DFT results

At the LDA level, a freestanding sheet of In2SiS3 (space group P-1) (2 layers) shows an ionisation energy of 4.9 eV.
At the PBEsol level, C substituting for N in LaZrN2 (space group R-3m) (1 in 14) shows a density of states within about 0.4 eV of the Fermi energy of 0.268 states/eV per atom.
At the HISS level, the (010) surface of Ti2NbC (space group C2/m) (10.6 Å film) shows a vacuum work function of 3.2 eV.
At the HSE06 level, Zn at the Mg position (Zn_Mg) in MgY4Ga3 intermetallic (space group P4/mmm) (1 in 4) shows a density of states within about 0.4 eV of the Fermi energy of 0.414 states/eV per atom.
According to PBEsol, Cd at the Zn position (Cd_Zn) in FeZn2Al6 intermetallic (space group P31m) (1 in 12) has an energy of substitution of 0.6 eV.
At the PET-OMat-S (machine-learned potential) level, Y2Se3 (yttrium selenide) (space group R-3c) shows an elastic stiffness c44 of 26.39 GPa, a Poisson's ratio (Voigt–Reuss–Hill average) of 0.336, an isotropic aggregate V_P of 4.281 km s⁻¹, a polycrystalline shear wave velocity of 2.127 km s⁻¹ and a Debye temperature from elastic constants of 231.0 K.
According to HSE06, a neutral interstitial H atom (H_i) in In3BN4 (space group P-43m) (64-atom cell, from the pure elements) (remark: doubtful: it includes the strain energy of another functional's geometry) has an energy of formation of -0.5 eV.
At the r2SCAN-L level, a (11-20) slab of Nb4Rh intermetallic (space group R-3m) (9.1 Å film) (remark: doubtful: it includes the strain energy of another functional's geometry) shows a surface formation energy of 2.2 J/m^2.
According to HSE06, Mg3RuPd2Sn3 (space group P-62m) (remark: doubtful: it includes the strain energy of another functional's geometry) has an enthalpy of formation of -0.5 eV per atom.
According to r2SCAN+rVV10, Al substituting for Ni in NbIrNiZn (space group I-4m2) (1 in 8) has a density of states within about 0.4 eV of the Fermi energy of 0.533 states/eV per atom.
According to PBEsol, Ge at the Nb position (Ge_Nb) in cubic BaNbO3 (25% Ge) has a density of states within about 0.4 eV of the Fermi energy of 0.291 states/eV per atom.
According to HSE06, Pb at the Ge position (Pb_Ge) in GeS (space group P21/m) (6.25% Pb) (remark: doubtful: the cells may differ in a second way, such as a distortion that only some of them made, so their differences needn't come from the stated change) has a computed width of the largest electronic gap close to E_F of 1.094 eV and a computed energy gap between occupied and unoccupied states of 1.094 eV. Experimentally, undoped GeS (phase not stated) has a band gap of 1.65 eV (direct).
According to HSE06, a (11-20) slab of PbMn2Cl6 (lead manganese chloride) (space group P-31m) (9.7 Å film) has a computed band-gap energy of 4.1 eV.
According to LDA, the Ag2ClBr (110) surface (space group Fmm2) (8.1 Å film) has an ionisation energy of 6.0 eV.
According to HSE06, a neutral Te monovacancy (V_Te) (site 1 of 6) in Cd4HgZnTe6 (cadmium mercury zinc telluride) (space group Cm) (36-atom cell) has a mean radial shift ⟨Δr⟩ of the defect's first neighbours (negative if inward) of -0.267 Å and a greatest distance moved by any host atom of 0.924 Å.
According to HSE06+D3, MnS6F2 (space group C2/m) (remark: not the ground state) has a length of lattice vector a of 9.016 Å, a unit-cell parameter b of 10.95 Å, a c-axis length of 3.544 Å, a ρ of 2.708 g/cm^3, an average nearest-neighbor distance ⟨d_NN⟩ of 2.079 Å and a ∠(a, c) of the conventional cell of 90.20 deg.
At the r2SCAN level, Zn at the Ta position (Zn_Ta) in Ba2BiTaO6 (barium bismuth tantalum oxide) (space group R-3) (1 in 4) shows a length of lattice vector a of 6.019 Å, a c-axis length of 14.68 Å, an average distance from the impurity site to the 6 nearest atoms of 2.090 Å and a lattice volume change on a per-atom basis of -2.715 %.
According to SevenNet-0 (machine-learned potential), BaSeAsPO8 (space group Cm) (remark: doubtful: the cell and its end members may not have kept one structure) has a BaSeP2O8–BaSeAs2O8 mixing energy (C2/m endmembers as reference) of -17.57 meV per atom.
At the PET-OMat-S (machine-learned potential) level, Zr2CoRh2Ni3 (space group F222) shows a volume of 14 Å³/atom.
According to HSE06, a (11-20) slab of KCrOsO6 (potassium chromium osmium oxide) (space group P312) (5.1 Å film) (remark: not the ground state; doubtful: this k-mesh is coarse for a metal) has an ionisation energy of 6.9 eV.
At the WC level, a (11-20) slab of YGaSe2 (yttrium gallium selenide) (space group R-3m) (4.0 Å film) shows a CBM depth below vacuum of 3.1 eV.
According to rVV10, S at the I position (S_I) in CaMn2I6 (calcium manganese iodide) (space group P-31m) (1 in 18) has a net spin magnetisation per cell of 29 μB and a largest single-site spin moment (m_max) of 4.517 μB.
According to r2SCAN, a neutral Mo vacancy (6-fold site) in Mo10Si5P (space group C2) (32-atom cell) has a density of states within about 0.4 eV of the Fermi energy of 0.594 states/eV per atom.
According to MACE-MPA-0 (machine-learned potential), a neutral O interstitial in Cs2PbCl6 (space group P-3) (27-atom cell, from the pure elements) has an energy of formation of 0.4 eV.
At the LDA level, the USiSe (100) surface (space group I4/mmm) (5.8 Å film) shows a vacuum work function of 4.0 eV.
At the HSE06 level, a (110) slab of Co4Pt intermetallic (space group I4/m) (12.0 Å film) shows a vacuum work function of 3.9 eV.
At the r2SCAN level, Ti at the vanadium position (Ti_V) in VInF3 (vanadium indium fluoride) (space group Pm-3m) (1 in 6) (remark: doubtful: the moment doesn't fit the electron count, so bands are partly filled on this k-mesh) shows a net spin magnetisation per cell of 1.115 μB and a largest single-site spin moment (m_max) of 2.418 μB.
At the SevenNet-0 (machine-learned potential) level, VFeMnGeN (space group Fmmm) shows a highest zone-center phonon frequency of the computed cell of 491.4 cm-1.
According to r2SCAN, a (100) slab of Fe5O8 (iron oxide) (space group C2/m) (9.5 Å film) has a largest single-site spin moment (m_max) of 4.005 μB.
At the PBEsol level, Cd at the Al position (Cd_Al) (site 2 of 2) in Ga2Al3N5 (gallium aluminum nitride) (space group Imm2) (1 in 15) shows an energy of substitution of 5.8 eV.
At the PBEsol level, a neutral K monovacancy (V_K) in K2TeI4 (space group I4/mmm) (28-atom cell, from the pure elements) shows an energy of formation of 3.2 eV.
According to PET-OMat-S (machine-learned potential), VWIr2 intermetallic (space group Imma) (remark: doubtful: the cell and its end members may not have kept one structure) has a VIr–WIr mixing energy (Cmmm endmembers as reference) of 16.00 meV per atom.